Relaxed structures from a DFT study of these cases:
- Mo(CO)6 adsorbed on a full inhibitor layer of ethanethiol (bound by EtSH → C2H5S* + ½ H2; 5.0 per nm²) on bare TiN(100)
- the reaction [C2H5S]* + Mo(CO)6 → [C2H5S]Mo(CO)5* + CO at a full inhibitor layer of ethanethiol (bound by EtSH → C2H5S* + ½ H2; 5.0 per nm²) on bare TiN(100)
- the reaction Mo(CO)6 → Mo(CO)5* + CO* at a full inhibitor layer of ethanethiol (bound by EtSH → C2H5S* + ½ H2; 5.0 per nm²) on bare TiN(100)
- Mo(CO)6 adsorbed on a full inhibitor layer of ethanethiol (bound by EtSH → C2H5S* + ½ H2; 5.0 per nm²), less one molecule per cell, on bare TiN(100)
- the reaction [C2H5S]* + Mo(CO)6 → [C2H5S]Mo(CO)5* + CO at a full inhibitor layer of ethanethiol (bound by EtSH → C2H5S* + ½ H2; 5.0 per nm²), less one molecule per cell, on bare TiN(100)

They can include metastable forms and reference structures, such as a clean host or a free molecule. Learned potentials proposed many of the starting structures, and made any amorphous part.

A slab (C22H40MoN80O6S8Ti80), relaxed in r2SCAN+rVV10 with the first 80 atoms held:
237
Lattice="13.3585 0 0 0 13.3585 0 0 0 27.5" pbc="T T F"
N 0 0 6
N 6.679 0 6
Ti 4.676 0.668 6
Ti 11.355 0.668 6
N 2.672 1.336 6
N 9.351 1.336 6
Ti 0.668 2.004 6
Ti 7.347 2.004 6
N 5.343 2.672 6
N 12.023 2.672 6
Ti 3.34 3.34 6
Ti 10.019 3.34 6
N 1.336 4.008 6
N 8.015 4.008 6
Ti 6.011 4.676 6
Ti 12.691 4.676 6
N 4.008 5.343 6
N 10.687 5.343 6
Ti 2.004 6.011 6
Ti 8.683 6.011 6
N 0 6.679 6
N 6.679 6.679 6
Ti 4.676 7.347 6
Ti 11.355 7.347 6
N 2.672 8.015 6
N 9.351 8.015 6
Ti 0.668 8.683 6
Ti 7.347 8.683 6
N 5.343 9.351 6
N 12.023 9.351 6
Ti 3.34 10.019 6
Ti 10.019 10.019 6
N 1.336 10.687 6
N 8.015 10.687 6
Ti 6.011 11.355 6
Ti 12.691 11.355 6
N 4.008 12.023 6
N 10.687 12.023 6
Ti 2.004 12.691 6
Ti 8.683 12.691 6
Ti 0 0 8.112
Ti 6.679 0 8.112
N 4.676 0.668 8.112
N 11.355 0.668 8.112
Ti 2.672 1.336 8.112
Ti 9.351 1.336 8.112
N 0.668 2.004 8.112
N 7.347 2.004 8.112
Ti 5.343 2.672 8.112
Ti 12.023 2.672 8.112
N 3.34 3.34 8.112
N 10.019 3.34 8.112
Ti 1.336 4.008 8.112
Ti 8.015 4.008 8.112
N 6.011 4.676 8.112
N 12.691 4.676 8.112
Ti 4.008 5.343 8.112
Ti 10.687 5.343 8.112
N 2.004 6.011 8.112
N 8.683 6.011 8.112
Ti 0 6.679 8.112
Ti 6.679 6.679 8.112
N 4.676 7.347 8.112
N 11.355 7.347 8.112
Ti 2.672 8.015 8.112
Ti 9.351 8.015 8.112
N 0.668 8.683 8.112
N 7.347 8.683 8.112
Ti 5.343 9.351 8.112
Ti 12.023 9.351 8.112
N 3.34 10.019 8.112
N 10.019 10.019 8.112
Ti 1.336 10.687 8.112
Ti 8.015 10.687 8.112
N 6.011 11.355 8.112
N 12.691 11.355 8.112
Ti 4.008 12.023 8.112
Ti 10.687 12.023 8.112
N 2.004 12.691 8.112
N 8.683 12.691 8.112
N 13.355 0.006 10.229
Ti 4.691 0.668 10.227
Ti 11.311 0.659 10.23
N 2.671 1.335 10.228
Ti 0.662 2.043 10.201
N 12.017 2.674 10.248
Ti 3.331 3.348 10.209
N 1.325 4.008 10.247
Ti 6.018 4.681 10.218
Ti 12.687 4.699 10.237
Ti 1.998 5.98 10.241
Ti 8.694 6.009 10.221
N 6.68 6.682 10.249
Ti 4.657 7.323 10.231
N 9.359 8.02 10.236
Ti 0.672 8.696 10.227
Ti 7.337 8.681 10.21
Ti 3.355 9.997 10.227
Ti 10.024 10.043 10.218
N 8.006 10.695 10.238
Ti 12.692 11.342 10.217
Ti 2.029 12.673 10.192
Ti 8.68 12.703 10.249
N 6.68 0 10.254
N 9.348 1.343 10.276
Ti 7.359 1.989 10.262
N 5.348 2.673 10.269
Ti 10.035 3.355 10.251
N 8.023 4.003 10.253
N 4.01 5.33 10.271
N 10.692 5.35 10.261
N 0.013 6.689 10.283
Ti 11.372 7.332 10.251
N 2.665 8 10.264
N 5.346 9.338 10.269
N 12.022 9.351 10.266
N 1.35 10.686 10.265
Ti 5.993 11.364 10.258
N 4.01 12.015 10.266
N 10.687 12.023 10.278
Ti 13.352 0.004 12.194
Ti 2.665 1.333 12.217
N 3.283 3.304 12.243
Ti 9.351 8.016 12.221
N 7.399 8.71 12.247
N 9.971 9.999 12.245
N 1.976 12.74 12.235
Ti 6.635 0.019 12.33
N 4.649 0.677 12.347
N 11.38 0.655 12.334
N 0.655 1.974 12.282
Ti 12.015 2.682 12.259
Ti 8.04 4.019 12.253
N 6.08 4.717 12.254
N 12.697 4.693 12.322
N 2.028 5.937 12.292
N 8.667 6.035 12.321
N 4.622 7.308 12.303
N 0.643 8.747 12.267
Ti 5.363 9.303 12.328
N 3.365 9.944 12.283
Ti 1.392 10.712 12.344
Ti 7.984 10.714 12.272
N 12.766 11.396 12.275
N 8.683 12.68 12.344
Ti 9.363 1.291 12.425
N 7.339 2.023 12.393
Ti 5.346 2.689 12.378
N 10.027 3.341 12.374
Ti 4.016 5.281 12.366
Ti 0.038 6.704 12.357
Ti 6.661 6.686 12.377
N 11.367 7.37 12.4
Ti 2.657 7.999 12.4
Ti 12.03 9.391 12.366
N 5.987 11.341 12.397
Ti 3.997 12.009 12.39
Ti 10.709 11.991 12.41
Ti 1.302 3.981 12.486
Ti 10.709 5.372 12.519
O 6.447 0.177 14.524
H 2.676 1.875 14.52
S 4.649 3.761 14.521
S 11.198 10.548 14.509
H 12.073 1.344 14.63
S 6.101 7.595 14.596
S 1.496 7.781 14.576
O 8.031 10.873 14.569
S 2.825 11.693 14.568
S 1.066 3.663 14.827
H 8.362 8.392 14.794
H 1.053 1.255 14.944
H 11.111 2.813 14.95
H 6.681 4.988 14.886
S 10.554 5.246 14.86
H 3.855 9.563 14.937
S 9.804 0.784 14.982
H 13.307 11.548 15.09
C 1.799 2.025 15.174
H 2.749 5.831 15.241
C 11.31 1.79 15.282
H 12.27 6.865 15.346
H 8.183 6.765 15.446
H 10.677 7.611 15.355
C 7.719 7.757 15.422
C 6.943 0.657 15.47
C 6.109 4.264 15.476
C 3.791 10.48 15.529
C 8.673 11.001 15.512
H 6.719 3.371 15.614
H 4.804 10.88 15.633
C 12.392 11.311 15.645
C 11.239 6.733 15.682
C 2.477 6.767 15.734
H 3.398 7.324 15.927
H 11.93 12.247 15.97
H 13.137 9.465 16.484
C 2.288 1.893 16.604
C 11.83 1.834 16.701
H 12.731 2.451 16.709
H 5.039 5.716 16.661
H 2.689 0.888 16.761
H 3.077 2.62 16.801
C 5.695 4.858 16.812
H 0.81 5.919 16.814
C 7.591 8.332 16.821
H 7.043 9.275 16.819
H 2.181 9.765 16.77
C 12.692 10.403 16.825
C 3.178 10.191 16.886
Mo 8.109 0.951 17.045
C 1.715 6.492 17.018
H 12.076 0.843 17.088
C 8.592 2.961 17.169
C 11.178 6.575 17.19
H 1.478 2.059 17.315
H 8.578 8.514 17.256
H 11.113 2.302 17.373
H 5.17 4.119 17.42
H 6.572 5.194 17.368
H 3.799 9.473 17.429
H 11.778 10.175 17.377
O 8.806 4.044 17.464
H 11.732 5.692 17.512
H 10.149 6.468 17.536
H 1.437 7.419 17.523
H 7.054 7.638 17.469
H 0.034 10.89 17.507
H 3.103 11.098 17.488
C 7.458 12.466 17.551
H 2.335 5.903 17.7
H 11.619 7.451 17.673
O 6.968 11.523 17.992
C 6.7 1.471 18.326
C 9.539 0.519 18.454
O 5.857 1.811 19.032
O 10.289 0.134 19.227

A slab (C21H40MoN80O5S8Ti80), relaxed in r2SCAN+rVV10 with the first 80 atoms held:
235
Lattice="13.3585 0 0 0 13.3585 0 0 0 27.5" pbc="T T F"
N 0 0 6
N 6.679 0 6
Ti 4.676 0.668 6
Ti 11.355 0.668 6
N 2.672 1.336 6
N 9.351 1.336 6
Ti 0.668 2.004 6
Ti 7.347 2.004 6
N 5.343 2.672 6
N 12.023 2.672 6
Ti 3.34 3.34 6
Ti 10.019 3.34 6
N 1.336 4.008 6
N 8.015 4.008 6
Ti 6.011 4.676 6
Ti 12.691 4.676 6
N 4.008 5.343 6
N 10.687 5.343 6
Ti 2.004 6.011 6
Ti 8.683 6.011 6
N 0 6.679 6
N 6.679 6.679 6
Ti 4.676 7.347 6
Ti 11.355 7.347 6
N 2.672 8.015 6
N 9.351 8.015 6
Ti 0.668 8.683 6
Ti 7.347 8.683 6
N 5.343 9.351 6
N 12.023 9.351 6
Ti 3.34 10.019 6
Ti 10.019 10.019 6
N 1.336 10.687 6
N 8.015 10.687 6
Ti 6.011 11.355 6
Ti 12.691 11.355 6
N 4.008 12.023 6
N 10.687 12.023 6
Ti 2.004 12.691 6
Ti 8.683 12.691 6
Ti 0 0 8.112
Ti 6.679 0 8.112
N 4.676 0.668 8.112
N 11.355 0.668 8.112
Ti 2.672 1.336 8.112
Ti 9.351 1.336 8.112
N 0.668 2.004 8.112
N 7.347 2.004 8.112
Ti 5.343 2.672 8.112
Ti 12.023 2.672 8.112
N 3.34 3.34 8.112
N 10.019 3.34 8.112
Ti 1.336 4.008 8.112
Ti 8.015 4.008 8.112
N 6.011 4.676 8.112
N 12.691 4.676 8.112
Ti 4.008 5.343 8.112
Ti 10.687 5.343 8.112
N 2.004 6.011 8.112
N 8.683 6.011 8.112
Ti 0 6.679 8.112
Ti 6.679 6.679 8.112
N 4.676 7.347 8.112
N 11.355 7.347 8.112
Ti 2.672 8.015 8.112
Ti 9.351 8.015 8.112
N 0.668 8.683 8.112
N 7.347 8.683 8.112
Ti 5.343 9.351 8.112
Ti 12.023 9.351 8.112
N 3.34 10.019 8.112
N 10.019 10.019 8.112
Ti 1.336 10.687 8.112
Ti 8.015 10.687 8.112
N 6.011 11.355 8.112
N 12.691 11.355 8.112
Ti 4.008 12.023 8.112
Ti 10.687 12.023 8.112
N 2.004 12.691 8.112
N 8.683 12.691 8.112
N 0.002 0.007 10.233
Ti 4.688 0.677 10.224
Ti 11.316 0.659 10.237
N 2.672 1.338 10.237
Ti 0.671 2.045 10.206
N 12.019 2.671 10.243
Ti 3.343 3.339 10.22
Ti 10.026 3.35 10.242
N 1.334 4.01 10.248
Ti 6.022 4.68 10.22
Ti 12.69 4.689 10.233
Ti 1.997 5.992 10.232
Ti 8.684 6.009 10.232
Ti 4.663 7.338 10.239
Ti 11.356 7.335 10.247
N 9.354 8.016 10.241
Ti 0.678 8.686 10.235
Ti 7.342 8.668 10.212
Ti 3.348 10.002 10.211
Ti 10.021 10.032 10.225
N 1.343 10.687 10.248
N 8.004 10.693 10.248
Ti 12.683 11.341 10.207
Ti 2.041 12.682 10.206
N 6.681 0.001 10.252
N 9.345 1.339 10.272
Ti 7.348 1.991 10.262
N 5.349 2.676 10.259
N 8.019 4.002 10.254
N 4.01 5.339 10.256
N 10.689 5.346 10.259
N 0.004 6.686 10.262
N 6.678 6.68 10.252
N 2.669 8.004 10.254
N 5.346 9.347 10.251
N 12.023 9.347 10.269
Ti 5.988 11.374 10.254
N 4.011 12.02 10.255
N 10.686 12.019 10.27
Ti 8.686 12.702 10.253
Ti -0.001 0.004 12.201
Ti 2.67 1.337 12.232
Ti 12.026 2.676 12.248
Ti 9.351 8.003 12.245
N 12.76 11.389 12.244
Ti 6.635 0.017 12.31
N 4.654 0.679 12.311
N 0.66 1.987 12.304
N 3.322 3.329 12.296
N 10.023 3.337 12.341
Ti 8.02 4.011 12.262
N 6.04 4.704 12.273
N 12.704 4.682 12.306
Ti 4.011 5.323 12.273
N 2.009 5.967 12.288
N 8.679 6.016 12.329
Ti 0.011 6.698 12.285
N 0.649 8.714 12.336
N 7.36 8.703 12.261
Ti 5.338 9.337 12.263
N 3.35 9.98 12.268
N 9.975 9.994 12.263
Ti 1.369 10.695 12.264
Ti 8 10.698 12.292
N 1.984 12.722 12.294
N 11.382 0.651 12.352
Ti 9.38 1.296 12.431
N 7.338 2.014 12.373
N 4.655 7.336 12.36
N 11.357 7.36 12.384
Ti 12.019 9.387 12.378
N 5.989 11.348 12.377
Ti 3.982 12.017 12.438
Ti 10.717 11.98 12.376
N 8.685 12.678 12.362
Ti 5.335 2.699 12.458
Ti 1.324 3.993 12.494
Ti 10.698 5.332 12.5
Ti 6.666 6.7 12.454
Ti 2.66 8.006 12.457
O 6.268 0.151 14.543
H 8.668 8.437 14.477
O 8.048 10.69 14.544
H 2.777 1.926 14.576
H 7.194 4.454 14.611
S 11.312 10.602 14.553
H 11.657 2.534 14.718
S 2.044 7.838 14.746
H 0.121 11.652 14.734
S 3.297 11.788 14.729
S 5.114 3.265 14.765
S 10.76 5.085 14.849
S 6.621 7.213 14.792
H 4.366 9.645 14.761
H 1.112 1.377 14.933
S 1.241 3.781 14.852
H 12.871 6.242 14.942
H 11.999 0.799 15.001
S 9.64 1.302 14.96
H 3.356 5.832 15.016
H 8.97 6.76 15.029
C 1.885 2.106 15.203
H 7.442 2.776 15.166
H 11.515 7.356 15.188
C 8.347 7.645 15.18
C 11.393 1.652 15.32
C 6.815 3.662 15.282
C 8.382 11.478 15.343
C 4.433 10.531 15.41
H 5.453 10.917 15.354
C 6.992 0.082 15.451
C 11.908 6.371 15.456
C 12.718 11.329 15.457
C 3.233 6.75 15.603
H 4.195 7.263 15.634
H 0.385 9.495 15.962
H 12.342 12.227 15.952
C 13.321 10.367 16.462
C 8.5 8.175 16.595
Mo 8.51 12.972 16.629
C 2.308 1.941 16.651
C 6.863 4.18 16.707
H 2.679 0.925 16.807
C 11.637 2.014 16.768
H 6.291 5.104 16.795
H 9.527 8.512 16.761
H 7.827 9.014 16.78
C 4.067 10.138 16.829
H 12.677 2.322 16.896
H 3.105 2.644 16.893
H 3.057 9.726 16.857
H 7.9 4.386 16.989
H 1.811 5.853 16.959
C 12.124 6.254 16.953
C 2.755 6.397 16.999
H 0.767 10.863 17.011
H 11 2.85 17.062
H 12.557 5.284 17.204
H 4.764 9.38 17.197
H 12.571 10.03 17.178
H 1.47 2.118 17.327
H 12.81 7.035 17.291
H 8.269 7.392 17.32
H 11.442 1.169 17.431
H 6.452 3.446 17.4
H 3.495 5.758 17.489
H 11.181 6.362 17.492
H 4.115 10.998 17.498
H 2.619 7.293 17.607
C 10.169 12.191 17.593
C 7.393 11.927 17.889
C 8.428 1.219 17.982
O 10.999 11.692 18.198
O 6.735 11.314 18.607
O 8.36 2.042 18.764
